| compound | space group | case | theory | remark | formation enthalpy [eV] |
|---|---|---|---|---|---|
| TiRh4Al3 | P4/mmm | neutral titanium-on-aluminum antisite defect (site 2 of 3), 32-atom supercell, referenced to the pure elements | PET-OMat-S (machine-learned potential) | - | 0.94 |
| BeCdHgTe3 | Cm | neutral hydrogen interstitial, 36-atom supercell, referenced to the pure elements | HSE06 | doubtful: it includes the strain energy of another functional's geometry | 2.00 |
| Ti6PdIn | Pm-3 | neutral indium vacancy, 32-atom supercell, referenced to the pure elements | r²SCAN | - | 3.54 |
| Ge7Si | P-4m2 | neutral Si interstitial, 32-atom cell, Si-rich | LDA | doubtful: it includes the strain energy of another functional's geometry | 3.53 |
| TiNbWRu | Pmmm | neutral tungsten-on-niobium antisite defect, 32-atom supercell, referenced to the pure elements | PBEsol | - | 0.26 |
| Hf4Ir3Cu | Pmm2 | neutral Ir vacancy (site 1 of 3), 32-atom cell, from the pure elements | PET-OMAD-S (machine-learned potential) | - | 2.58 |
| anti-K2NiF4-type K4OBr2 | - | neutral oxygen vacancy, 35-atom supercell, referenced to the pure elements | r²SCAN | - | 4.96 |
| In5Ga2As3Sb4 | Cm | neutral antimony-on-indium antisite defect (site 5 of 5), 42-atom supercell, referenced to the pure elements | PBEsol | - | 1.27 |
| Be2Cd2Zn3S7 | Cm | neutral sulfur vacancy (next to 1 Be, 1 Cd and 2 Zn), 42-atom supercell, referenced to the pure elements | SCAN+rVV10 | doubtful: it includes the strain energy of another functional's geometry | 3.75 |
| CaMnSb2 | P4/nmm | neutral manganese-on-antimony antisite defect (4-fold site), 32-atom supercell, referenced to the pure elements | r²SCAN+rVV10 | not the ground state | 2.45 |
| Ca3MgO4 | Pmmm | neutral oxygen vacancy (site 3 of 3), 32-atom supercell, referenced to the pure elements | LDA | doubtful: it includes the strain energy of another functional's geometry | 6.77 |
| Ag2CuSnSe4 | I-4 | neutral silver self-interstitial, 32-atom supercell, referenced to the pure elements | LDA | doubtful: it includes the strain energy of another functional's geometry | 0.13 |